Computed values

Formula & Space group & Method & Result \\
\hline
orthorhombic CeAsSe & Pnma, no. 62 & r²SCAN & magnetic moment per atom 0.32 μB per atom \\
rhombohedral Pb$_2$CeFeO$_6$ (lead cerium iron oxide) & R3, no. 146 & HSE06 & computed minimum direct band gap 1.27 eV; computed E$_g$ (with SOC) 0.91 eV \\
orthorhombic C$_{12}$H$_8$INO$_2$ & Fdd2, no. 43 & r2SCAN+rVV10 & CBM effective mass 4.40 m₀ \\
monoclinic Zr$_3$TiSi$_4$ (zirconium titanium silicide) & Pm, no. 6 & HSE06 & computed E$_g$ 0.00 eV \\